At the DFT-r2SCAN level, H_i in a-In-Si-O (In:Si = 5:1) (mean over sites) (remark: a learned potential made the glass; not checked against measurements; the RPA puts such levels lower in energy; some of its traps are shallow in r2SCAN, and may ionise in a larger cell) shows a (+/-) charge transition level below the CBM of -0.88 eV and an E_CBM − ε(+1/-1), with any energy-lowering hop made in each charge state of -0.96 eV. According to PW6B95-D3(BJ)//ωB97X-D3(BJ), the protonolysis reaction WCl₅ + CH₃C(O)OH → W(CH₃C(O)O)Cl₄ + HCl in the gas phase (remark: the same calculation in ωB97M-V missed its lab check on transition metals' reaction enthalpies; strong spin-orbit coupling is left out) has a molar reaction enthalpy Δ_rH at T = 298 K of -34.2 kJ/mol. At the DD-PBE0 on HSE06 geometries level, an Irᵢ center in 4H-CSi [P6₃mc] (4H polytype, charge +2, spin 1/2, about Cs symmetry, nucleus: C with 4 Si at 1.87 to 1.98 Å and 1 Ir at 2.36 Å, 2.36 Å from the atom with the most spin) (remark: this charge is never the stable one; sensitive to the k-mesh) shows an isotropic ¹³C hyperfine coupling constant of 43.4 MHz, a b(¹³C) (where A∥ = a + 2b) of 10.2 MHz and a spin-up minus spin-down electron count in the atom's Voronoi cell of 0.111 electrons. According to DFT-PBEsol, an isolated Sb adatom at the B-type step (triangular microfacet) on Ag(111) (remark: the same calculation in r2SCAN+rVV10 missed its lab check on barriers) has an energy barrier for adatom hops across the upper terrace of 0.050 eV, a step-edge diffusion barrier (hopping along the step's foot) of 0.427 eV, a downhill hopping barrier across the step, from the upper edge of 0.681 eV, an Ehrlich-Schwoebel (ES) barrier, hopping mechanism, as descent saddle minus terrace saddle of 0.632 eV, a step-descent barrier by exchange, from the upper step edge of 0.069 eV and an E_ES (exchange), descent saddle relative to terrace saddle of 0.020 eV. According to RPBE, Sn [I4₁/amd] (white-tin-type structure, in tension along [001], other stresses relaxed) (remark: the same calculation in r2SCAN missed its lab check; in r2SCAN an instability sets in before the peak) has an ideal tensile strength (ITS, first local maximum in true stress) of 3.51 GPa. At the r²SCAN+rVV10 level, the reaction O-VCl3* + H2O → O-VCl2(OH)* + HCl (co-reactant's ligand exchange; following O-H* + VCl4 → O-VCl3* + HCl; the grafted V is bonded to one O and one OH of the surface) on alpha-cristobalite SiO₂ (101) surface, single silanol coverage 4.9 /nm² (1.63 nm² cell) shows a Bader charge of the reacting V atom at the transition state of 2.02 e and a Bader charge of the reacting Cl atom at the transition state of -0.49 e. According to DFT-r2SCAN, an O atom (bonded to 2 In and 2 Zn; 3.39 Å from the defect) at an O vacancy with one H 2.5 Å away (charge -1; as H on metal; the missing O was bonded to 3 In and 1 Zn; the metals nearest to the vacant site are In at 1.6 Å, In at 1.8 Å, Zn at 2.7 Å, In at 2.7 Å and In at 3.3 Å) in amorphous 5:1:3 indium-gallium-zinc oxide (remark: such values missed their lab check; a learned potential made the glass; metals trap two of the electrons, and in HSE06 such forms are almost never as stable as charge +1) has a ¹⁷O quadrupole coupling constant (C_Q) of -1.83 MHz and an EFG asymmetry parameter η of 0.76. At the rev-vdW-DF2 level, the reaction of adsorbed HCOOH with adsorbed Cl to give adsorbed HCOO and adsorbed HCl on Ru(0001) pre-covered with 5.9 Cl atoms per nm² (1.02 nm² cell) (remark: the saddle is mainly another motion than the bond's breaking) shows a r(O···H) of the scissile bond in the transition structure of 1.67 Å, a H-Cl bond length in the transition state (forming bond) of 1.33 Å, a magnitude of the imaginary frequency at the transition state in the rigid-slab approximation of 24 1/cm, a q_ads(TS), net Bader charge of -0.58 e and a ZPE difference between transition state and initial state of -0.08 eV.